DFT results

1T-PtS2 in P-3m1, holes by r2SCAN + SOC (remark: The undoped crystal's own electrons and holes change the coefficient by 10 μV/K or more up to 10¹⁸ per cm³ at 600 K and up to 10¹⁹ at 900 K, and the second set's often at heavier doping and lower temperature too. Those values, of which some even have their sign reversed, hang on the gap, and on giving electrons and holes the same relaxation time. r2SCAN usually makes a gap too narrow. HSE06 gives these bands a gap of 1.29 eV) => S (600 K, doping 1e+18 cm⁻³) 697 μV/K, S (600 K, doping 1e+19 cm⁻³) 517 μV/K, S (600 K, doping 1e+20 cm⁻³) 320 μV/K, S (600 K, doping 1e+21 cm⁻³) 137 μV/K
β-Zr₂N₂S, holes by r2SCAN + SOC (remark: The undoped crystal's own electrons and holes change the coefficient by 10 μV/K or more up to 10¹⁸ per cm³ at 900 K, and the second set's often at heavier doping and lower temperature too. Those values hang on the gap, and on giving electrons and holes the same relaxation time. r2SCAN usually makes a gap too narrow. HSE06 gives these bands a gap of 1.43 eV) => S (900 K, doping 1e+18 cm⁻³) 469 μV/K, S (900 K, doping 1e+19 cm⁻³) 343 μV/K, S (900 K, doping 1e+20 cm⁻³) 159 μV/K, S (900 K, doping 1e+21 cm⁻³) 54 μV/K
ZrCoP in Pnma by r2SCAN + SOC (remark: The undoped crystal's own electrons and holes change the coefficient by 10 μV/K or more up to 10²¹ per cm³ at 300 K, up to 10²¹ at 600 K and up to 10²¹ at 900 K, and the second set's often at heavier doping and lower temperature too. Those values, of which some even have their sign reversed, hang on the overlap, and on giving electrons and holes the same relaxation time. r2SCAN can close a real gap. HSE06 gives these bands no gap) => intrinsic Seebeck coefficient along the a axis at 300 K 37 μV/K, intrinsic Seebeck coefficient along the a axis at 600 K 40 μV/K, intrinsic Seebeck coefficient along the a axis at 900 K 15 μV/K, b-axis Seebeck coefficient α_b (undoped, T = 300 K) -18 μV/K, b-axis Seebeck coefficient α_b (undoped, T = 600 K) -24 μV/K, b-axis Seebeck coefficient α_b (undoped, T = 900 K) -24 μV/K
ScAuSi in P6̄m2 by r2SCAN => mean on-site force constant Φ_ii of Sc 115 N/m, mean on-site force constant Φ_ii of Au 134 N/m, mean on-site force constant Φ_ii of Si 143 N/m
Be₂GeSiP₄ in I4̄ by r2SCAN => ω_max 617 cm^-1, zone-center wavenumber ν_LO of the highest longitudinal mode 617 cm^-1, average phonon wavenumber 360 cm^-1, first-moment Debye temperature 691 K, largest phonon band gap 56 cm^-1, zero-point energy 67.0 meV/atom
Sc₃AsTe₃ in P6₃/m, 300 K by r2SCAN+rVV10 (remark: metallic, and in good metals electrons carry most of the heat; the lattice part leaves out scattering by electrons, so may be too high) => lattice contribution to the thermal conductivity 2.7 W/(m K), phonon thermal conductivity of the isotopically pure crystal 2.8 W/(m K), lattice thermal conductivity κ_L for 100 nm grains 1.8 W/(m K), thermal diffusivity due to phonons 2.1 mm²/s, C_V 1.30 MJ/(m³ K), anharmonic linewidth/frequency (heat-capacity-weighted, %) 1.6
As2P in Cm by r2SCAN and r2SCAN+rVV10 => static dielectric constant ε_0 12.6
Ta₂O₅ in Cm by r2SCAN (remark: signs depend on the cell's orientation) => piezoelectric stress coefficient e11 -0.78 C m⁻², piezoelectric stress coefficient e12 0.38 C m⁻², piezoelectric stress coefficient e13 0.92 C m⁻², piezoelectric stress coefficient e15 0.09 C m⁻², piezoelectric stress coefficient e24 -0.12 C m⁻², piezoelectric stress coefficient e26 0.33 C m⁻²